near-interface Ga vacancy, Si₃N₄ on the polar faces of Al₀.₂₅Ga₀.₇₅N, 5.8 Å into the Al₀.₂₅Ga₀.₇₅N from interface 1, the metal face, (0001), of Al₀.₂₅Ga₀.₇₅N against Si₃N₄, site bonded to 4 N by TASK (remark: one site in one model; shallow levels aren't counted; the defect moves or rebonds away from this site) -> equilibrium trap charge state with the Fermi level at E_v of Al₀.₂₅Ga₀.₇₅N 3 e, stable charge state at the CBM of Al₀.₂₅Ga₀.₇₅N -3 e